Simulation summary

The (100) surface of Mg3Ag3Zn2 in Immm (5.0 Å film) was studied in DFT-PBEsol, where its surface energy equals 1.15 J/m2.

The (11-20) face of Ir<sub>3</sub>Pt in R-3m, rhombohedral (t<sub>film</sub> = 5.5 Å) was studied in PET-MAD-S 1.6 (machine-learned potential), where its surface energy equals 2.77 J/m2.